At the LDA level, Sb substituting for Mo (site 2 of 2) in WMoS2Se2 (Pm) (1 in 4) (remark: doubtful: the moment doesn't fit the electron count, so bands are partly filled on this k-mesh) shows a net spin moment of the cell of 0.768 μB and a largest spin moment on one atom of 0.174 μB. At the AM05 level, Mg at the Al position in InAlO3 (#194) (1 in 6) (remark: doubtful: the moment doesn't fit the electron count, so bands are partly filled on this k-mesh) shows a net spin moment of the cell of 0.637 μB and a largest spin moment on one atom of 0.108 μB. According to GGA-PBE, a neutral N vacancy (next to 1 Si) in ZnSiN2 (#160) (28-atom cell) has a net spin moment of the cell of 1 μB and a largest spin moment on one atom of 0.214 μB. According to r²SCAN, C substituting for N (site 1 of 3) in BaSi6N8 (Imm2) (6.25% C) has a net spin moment of the cell of 1 μB and a largest spin moment on one atom of 0.334 μB. According to GGA-PBE, the neutral Cl self-interstitial in Rb2SnBr3Cl3 (#42) (36-atom cell) has a net spin moment of the cell of 1 μB and a largest spin moment on one atom of 0.419 μB. At the MS2 level, a neutral Ga vacancy (site 1 of 3) in In5Ga3Se5S3 (#1) (32-atom cell) (remark: doubtful: the moment doesn't fit the electron count, so bands are partly filled on this k-mesh) shows a net spin moment of the cell of 0.556 μB and a largest spin moment on one atom of 0.041 μB. At the AM05 level, vanadium at the Ti position in SrTiO3 (#8) (under +0.75% of biaxial strain in the (11-20) plane, 25% V) shows a net spin moment of the cell of 0.987 μB and a largest spin moment on one atom of 0.566 μB. At the GGA-PBEsol level, As at the Se position in CdHgSSe (#156) (1 in 9) (remark: doubtful) shows a net spin moment of the cell of 0.468 μB and a largest spin moment on one atom of 0.067 μB. According to LDA, Sb substituting for Si (site 4 of 5) in TiSiC2 (Cm) (20% Sb) (remark: doubtful) has a net spin moment of the cell of 0.003 μB and a largest spin moment on one atom of 0.001 μB. According to LDA, a neutral Al vacancy (next to 4 As) in Al3Ga2P3As2 (Cm) (30-atom cell) (remark: doubtful) has a net spin moment of the cell of 0.232 μB and a largest spin moment on one atom of 0.059 μB. According to GGA-PBEsol, a neutral H vacancy (site 1 of 2) in LiHS (#26) (24-atom cell) has a net spin moment of the cell of 0.996 μB and a largest spin moment on one atom of 0.349 μB. At the GGA-PBE level, Bi at the Te position (next to 1 Cd and 3 Hg) in HgCd2STe2 (#156) (1 in 8) (remark: doubtful: the moment doesn't fit the electron count, so bands are partly filled on this k-mesh) shows a net spin moment of the cell of 0.667 μB and a largest spin moment on one atom of 0.108 μB. At the LDA level, a neutral In vacancy (site 2 of 3) in ordered In0.5Al0.5As (#1) (24-atom cell) (remark: doubtful) shows a net spin moment of the cell of 0.002 μB and a largest spin moment on one atom of 0.000 μB. At the r²SCAN level, a neutral Ge vacancy (site 1 of 2) in ordered Ge0.75Si0.25O2 (#12) (48-atom cell) shows a net spin moment of the cell of 4 μB and a largest spin moment on one atom of 0.624 μB. According to RPBE, As at the Se position in Mg3S2Se (#164) (1 in 4) (remark: doubtful: the moment doesn't fit the electron count, so bands are partly filled on this k-mesh) has a net spin moment of the cell of 0.558 μB and a largest spin moment on one atom of 0.136 μB. According to GGA-PBE, a neutral P vacancy (next to 3 Al and 1 In) in In2GaAlP4 (#156) (32-atom cell) (remark: doubtful: the moment doesn't fit the electron count, so bands are partly filled on this k-mesh) has a net spin moment of the cell of 0.772 μB and a largest spin moment on one atom of 0.046 μB. According to rev-vdW-DF2, a neutral W-on-S antisite in 2H-WS2 (P63/mmc) (24-atom cell) has a net spin moment of the cell of 2.003 μB and a largest spin moment on one atom of 1.289 μB. At the r²SCAN level, N at the O position (site 2 of 3) in MgZn2O3 (#36) (16.7% N) (remark: doubtful) shows a net spin moment of the cell of 1 μB and a largest spin moment on one atom of 0.537 μB. According to LDA, the neutral P self-interstitial in AlBNP (#160) (28-atom cell) (remark: doubtful) has a net spin moment of the cell of 0.000 μB and a largest spin moment on one atom of 0.000 μB. According to r²SCAN, a neutral O vacancy (site 1 of 6) in γ-WO3 (32-atom cell) (remark: doubtful: the moment doesn't fit the electron count, so bands are partly filled on this k-mesh) has a net spin moment of the cell of 0.666 μB and a largest spin moment on one atom of 0.197 μB. At the GGA-PBE level, V substituting for Ti in TiSiO4 (Pnc2) (1 in 4) shows a net spin moment of the cell of 1 μB. According to AM05, the neutral H interstitial in vacancy-ordered double perovskite Cs2SnCl6 (36-atom cell) (remark: doubtful: the moment doesn't fit the electron count, so bands are partly filled on this k-mesh) has a net spin moment of the cell of 0.750 μB and a largest spin moment on one atom of 0.243 μB. According to WC, N at the O position (site 1 of 2) in Na2TaNbO6 (#146) (1 in 18) has a net spin moment of the cell of 1 μB and a largest spin moment on one atom of 0.603 μB. At the rev-vdW-DF2 level, a neutral Cd vacancy in spinel CdAl2S4 (Fd-3m) (28-atom cell) (remark: doubtful: the moment doesn't fit the electron count, so bands are partly filled on this k-mesh) shows a net spin moment of the cell of 1.231 μB and a largest spin moment on one atom of 0.140 μB. At the LDA level, Mo at the Cr position in CrFeAl2 (#123) (1 in 8) (remark: doubtful) shows a net spin moment of the cell of 1.372 μB. According to GGA-PBE, Bi at the Zn position (site 1 of 3) in BeZnO2 (#156) (1 in 12) (remark: doubtful) has a net spin moment of the cell of 0.116 μB and a largest spin moment on one atom of 0.020 μB. At the GGA-PBEsol level, a neutral F vacancy (site 2 of 3) in ordered Na0.8Li0.2F (#166) (30-atom cell) (remark: doubtful) shows a net spin moment of the cell of 0.125 μB and a largest spin moment on one atom of 0.003 μB. According to LDA, a neutral P vacancy in AlPO4 (#82) (under -1.5% of biaxial strain in the (001) plane, 48-atom cell) has a net spin moment of the cell of 5 μB and a largest spin moment on one atom of 1.209 μB. At the r²SCAN level, C at the N position (next to 1 Nb and 1 Ta) in Ta3NbN4O4 (#8) (8.33% C) shows a net spin moment of the cell of 1 μB and a largest spin moment on one atom of 0.304 μB. According to HSEsol, a neutral P vacancy (site 2 of 2) in Al3SbP2 (Cc) (36-atom cell) (remark: doubtful) has a net spin moment of the cell of 0.500 μB and a largest spin moment on one atom of 0.063 μB. According to GGA-PBE, Se substituting for Cl in Cs2AgYCl6 (I4/mmm) (1 in 18) has a net spin moment of the cell of 1 μB and a largest spin moment on one atom of 0.835 μB. According to GGA-PBE, P substituting for Si (site 3 of 5) in 15R-SiC (R3m) (1 in 20) (remark: doubtful) has a net spin moment of the cell of 0.101 μB and a largest spin moment on one atom of 0.001 μB.